Calculated properties

La6RhSn2 in P-62m was studied in PET-OMat-S (machine-learned potential) (remark: doubtful: it relaxed to a cell whose proportions differ from the given one's by over 8%), where its atomic volume equals 31.5 A^3/atom.